With r2SCAN+D3(BJ)-ATM, we obtain for Sr3CaSn2O8 (Pm) a mean electronic relative permittivity of 3.679 and a long-wavelength refractive index (mean over directions) of 1.918.

Calculations on GeK2Mg3P4 (C222) with DFT (PBEsol) (remark: doubtful) yield a mean electronic relative permittivity of 7.065, a mean lattice thermal conductivity at 300 K of 1.569 W/(m K), a mean lattice thermal conductivity at 300 K with a single isotope of each element of 1.594 W/(m K) and a long-wavelength refractive index (mean over directions) of 2.658.

With DFT (PBEsol), we obtain for cesium barium zinc selenide (Cs2BaZn2Se4) (C2/m) a mean electronic relative permittivity of 5.168 and a long-wavelength refractive index (mean over directions) of 2.273.

Calculations on scandium bismuth oxide (ScBiO4) (P2/c) with DFT (PBEsol) (remark: doubtful) yield a mean electronic relative permittivity of 6.329 and a long-wavelength refractive index (mean over directions) of 2.516.

Calculations on Al2Ga2GeO8 (C2/m) with AK13 yield a mean electronic relative permittivity of 3.114 and a long-wavelength refractive index (mean over directions) of 1.765.

Calculations on Be2BiP3Si2 (C2) with N12 (remark: doubtful) yield a mean electronic relative permittivity of 11.86 and a long-wavelength refractive index (mean over directions) of 3.443.

With DFT (r2SCAN), we obtain for AlBiLiO6Sc (R3) a mean electronic relative permittivity of 4.597 and a long-wavelength refractive index (mean over directions) of 2.144.

With DFT (LDA), we obtain for PbZrO3 (Cm) a mean electronic relative permittivity of 6.115 and a long-wavelength refractive index (mean over directions) of 2.473. As measured, PbZrO3 (Pbam) has an electronic permittivity of 4.8 and a refractive index of 2.16 (at 589 nm, least principal value).